| Crystal | Symmetry | System | lab value | Theory | Remark | Result |
|---|---|---|---|---|---|---|
| Ca2LaY | P4mm | - | - | GGA-PBEsol | without LO-TO splitting | highest optical phonon frequency at Γ 163 1/cm |
| CaPS3 | P2_1/c | Ge replacing P, site fraction 1/8 | - | HSE | - | a-axis lattice constant 6.616 Å; b 7.346 Å; lattice parameter c 11.20 Å; mean distance between the dopant and its 4 nearest neighbours 2.248 Å; relative variation of the volume per atom 0.930 % |
| rock-salt SrS | Fm-3m | (001) surface, t_film = 14.9 Å | - | r²SCAN | - | average nearest-neighbor distance 2.996 Å; distance between the top and bottom atomic planes of the slab 12.10 Å; min. internuclear distance 2.964 Å |
| Sb3Te2Se2 | C2/m | - | - | GGA-PBEsol | - | ΔH_f -0.13 eV/atom |
| SrCu2SiS4 | I-42m | Ge substituting for Si, 1 in 4 | undoped SrCu2SiS4 (trigonal): band gap = 3.4 eV | DSH | - | theoretical largest energy gap near the Fermi level 2.903 eV; theoretical E_LUMO − E_HOMO 2.903 eV |
| Mg2ZrO4 | C2/m | (010) surface, 8.3 Å film | - | HISS+SOC | - | E_vac − E_CBM 1.81 eV |
| Sr4Au2N | I4/mmm | (100) surface, t_film = 5.1 Å | - | HSE | - | DOS near E_F (about ±0.2 eV) 0.706 states/eV per atom |
| Heusler MnCo2Si | - | Ti replacing Co, site fraction 1/16 | - | HSE | doubtful: it includes the strain energy of another functional's geometry | ΔE_sub 0.65 eV |
| NbCrN | P4/nmm | (101) surface, 8.3 Å film | - | r²SCAN | - | workfunction 4.25 eV |
| TiNiGeSi | Pmn2_1 | (100) surface, t_film = 7.7 Å | - | LDA | - | workfunction 4.54 eV |
| Ir2PdGa3 | P4/mmm | - | - | r2SCAN+SOC | doubtful: it includes the strain energy of another functional's geometry | ΔH_f -0.46 eV/atom |
| Mg2InSbN4 | Pmn2_1 | Na replacing Mg, site fraction 1/16 | - | LDA | - | total magnetization of the cell 1 Bohr magnetons; highest spin moment of any atom 0.451 Bohr magnetons |
| beta-GaS | P6_3/mmc | Bi replacing S, site fraction 1/16 | - | LDA | doubtful: it includes the strain energy of another functional's geometry | ΔE_sub 2.71 eV |
| rutile VO2 | P4_2/mnm | (101) surface, t_film = 4.8 Å | - | HSE | doubtful: the cells may be in different spin or electronic states, so their differences needn't come from the stated change | highest spin moment of any atom 0.869 Bohr magnetons |
| ordered In0.4Ga0.6P | Imm2 | - | - | GGA-PBEsol | - | average volume per atom 22.1 Å³ per atom |
| TiGeTe6 | C2/m | - | - | rVV10 | doubtful: the gap is so narrow that the bands may be inverted | direction-averaged hole mass m_h (harmonic mean) 0.228 m₀ |
| Mg5VO6 | C2/m | (010) surface, t_film = 13.4 Å | - | HSEsol | doubtful: the k-mesh, or the interpolation on it, may be too coarse | workfunction 2.94 eV |
| BaNb4O6 | Cmmm | Ta replacing Nb (5-fold site), site fraction 1/12 | - | AM05 | - | DOS near E_F (about ±0.4 eV) 0.272 states/eV per atom |
| AuCu5Sn3Bi3 | P3m1 | neutral Cu vacancy (site 4 of 5), 36-atom simulation cell | - | r²SCAN | - | average outward displacement of the defect's nearest neighbors -0.059 Å; greatest distance moved by any host atom 0.078 Å |
| MgRhCuSn | F-43m | In replacing Sn, doped with 25% indium | - | BEEF-vdW | doubtful | DOS near E_F (about ±0.4 eV) 0.388 states/eV per atom |
| VW | Pm-3m | Zr replacing vanadium, site fraction 1/16 | - | r2SCAN+SOC | - | DOS near E_F (about ±0.4 eV) 0.915 states/eV per atom |
| Ba2Au2Al6Si3 | I4mm | Cd replacing Al (next to 1 Al and 4 Au), site fraction 1/12 | - | HSE | - | ΔE_sub 0.57 eV |
| Sr4Sn4O11 | Pm | - | - | PBE0 | - | theoretical E_LUMO − E_HOMO 1.378 eV |
| W2CrSe4Te2 | P3m1 | N replacing Se (site 1 of 4), site fraction 1/16 | - | v2-sregTM | - | total magnetization of the cell 8.93 Bohr magnetons; highest spin moment of any atom 2.585 Bohr magnetons |